Simulation summary

Co (Fm-3m), interstitial S, ferromagnetic, most stable site, S next to 6 Co / RPBE / nearest S–Co separation 2.05 Å / distance between the S atom and the closest Co site of the perfect lattice 1.78 Å